Within TPSS, the niobium boride NbB₂ (P6/mmm) (cell parameters taken from ZrB₂) is found to have a DOS near E_F (about ±0.2 eV) of 0.424 states/eV per atom and an avg. Fermi velocity v_F of 7.180 10⁵ m/s.

Within DFT-PBE, the hafnium molybdenum nitride HfMoN₂ (P6̄m2) is found to have a DOS near E_F (about ±0.2 eV) of 0.428 states/eV per atom and an avg. Fermi velocity v_F of 4.475 10⁵ m/s.

Within DFT-PBEsol, Pt₃NiAl₄ intermetallic (R3) is found to have a DOS near E_F (about ±0.2 eV) of 0.190 states/eV per atom.

Within DFT (r2SCAN), rocksalt InSe (Fm3̄m) is found to have a DOS near E_F (about ±0.2 eV) of 0.480 states/eV per atom and an avg. Fermi velocity v_F of 8.496 10⁵ m/s.

the copper aluminum oxide CuAlO₂ (P4/mmm) was studied in r2SCAN+D3(BJ) (remark: doubtful), where its DOS near E_F (about ±0.2 eV) equals 0.187 states/eV per atom.

SbAgSn2Al2 (P-6m2) (on the lattice of SbAgSn2In2) was studied in DFT-PBEsol (remark: doubtful: the k-mesh, or the interpolation on it, may be too coarse), where its DOS near E_F (about ±0.2 eV) equals 0.388 states/eV per atom.

the titanium tantalum silicide TiTaSi₂ (Pmmm) was studied in PW91, where its DOS near E_F (about ±0.2 eV) equals 0.539 states/eV per atom and its avg. Fermi velocity v_F equals 5.285 10⁵ m/s.

TaNb₂CN₂ (P6̄m2) was studied in DFT-PBEsol, where its DOS near E_F (about ±0.2 eV) equals 0.399 states/eV per atom.